First-principles data

r2SCAN gives Nb4W5 (I4/mmm) an absorption of a small sphere in water (400 to 700 nm) of 12 μm²/μm³ and an absorption of a small sphere in water (700 to 1350 nm) of 4.1 μm²/μm³. r²SCAN+SOC gives FrKAuSb (P21/m) a r2SCAN gap with the coupling of 0.74 eV. r2SCAN gives Ca2Rh2In (C2/c) an absorption of a small sphere in water (400 to 700 nm) of 18 μm²/μm³ and an absorption of a small sphere in water (700 to 1350 nm) of 6.2 μm²/μm³. r²SCAN+rVV10 gives CsPdCl3 (Ibam) a bulk modulus of 17 GPa. r2SCAN gives CoAuS2 (P63/mmc) a calculated band gap of 0.6 eV. r2SCAN gives Ta6WAl (Pm-3) a states at the Fermi level of 0.83 per eV per atom. r²SCAN+rVV10 shifted to the HSE06 gap predicts that Li3IBr2 (Imm2) has a refractive index at long wavelengths of 1.73, an electronic permittivity of 2.99, a refractive index at 589 nm of 1.76, a birefringence at long wavelengths of 0.001, a birefringence at 589 nm of 0.001 and a Abbe number of 34. r2SCAN gives Li5CuO2S (P4/mmm) a formation energy of -1.6 eV per atom. r²SCAN+rVV10 gives NaSmMgCl6 (P-31c) a distance to the next valence band of 0.02 eV. r2SCAN predicts that CaCu2Si (R3m) has a width of hyperbolic range of 0.10 eV and a mean interband ε2 from 800 to 2500 nm of 16. HSE06 gives Ba7B4S13 (C2/c) a calculated band gap of 3.4 eV. r2SCAN predicts that NiV2Se4 (C2/m) has an elastic constant (C44) of 58.0 GPa, an elastic constant (C55) of 45.5 GPa, an elastic constant (C66) of 33.0 GPa, an elastic constant (C15) of -11.2 GPa, an elastic constant (C25) of 6.4 GPa and an elastic constant (C35) of 1.2 GPa. r2SCAN predicts that CrRh2Pt8 (C2/m) has a bulk modulus of 245 GPa. r2SCAN predicts that Y3Mg3RhPt2 (P-62m) has a bulk modulus of 89 GPa. r2SCAN gives CaFe4Al8 (I4/mmm) a mean Bader charge (Ca) of 1.28 e, a mean Bader charge (Fe) of -1.76 e and a mean Bader charge (Al) of 0.72 e. r2SCAN gives ZrCo2SiB (I4mm) a mean Bader charge (Zr) of 1.75 e, a mean Bader charge (Co) of -0.47 e, a mean Bader charge (Si) of -0.04 e and a mean Bader charge (B) of -0.76 e. r²SCAN+rVV10 gives Na5TaS4Cl2 (Amm2) a mean electron effective mass of 1.60 electron masses. r2SCAN gives TiNiB3 (Cmcm) a states at the Fermi level of 0.32 per eV per atom. HSE06 predicts that Ta2TeO8 (C2/m) has a calculated least direct gap of 4.50 eV, a calculated band gap with spin-orbit coupling of 4.43 eV and a calculated least direct gap with spin-orbit coupling of 4.50 eV. r2SCAN gives K2AgAsO4 (I-4) an electron density of states mass of 0.45 m_e, an effective density of conduction states at 300 K of 7.6e+18 per cm³, a distance to the next conduction band of 3.86 eV, a hole mass of 8.0 m_e, a hole density of states mass of 8.1 m_e and an effective density of valence states at 300 K of 5.8e+20 per cm³. r²SCAN+rVV10 predicts that Sr2BiAlTe5 (Cmc21) has an electrons per atom (filled shells, Te 5p) of 4.8 and a band centre from the valence band top (filled shells, Te 5p) of -1.81 eV. r2SCAN gives CaAu4ZnGa2 (R-3m) a calculated band gap of 0.0 eV. r2SCAN gives LaMg4Cu2 (Cmmm) a plasma frequency of 5.25 eV, a rms Fermi velocity of 6.24 ×10⁵ m/s, a resistivity times mean free path of 11.8 ×10⁻¹⁶ Ω m², a lowest plasma frequency of 4.44 eV, a highest plasma frequency of 5.68 eV and a resistivity times mean free path along best axis of 10.4 ×10⁻¹⁶ Ω m². r2SCAN gives Hf2CoIrSb2 (Pm) a nearest neighbours (Co–Sb) of 2.59 Å, a nearest neighbours (Hf–Co) of 2.60 Å and a nearest neighbours (Ir–Sb) of 2.69 Å.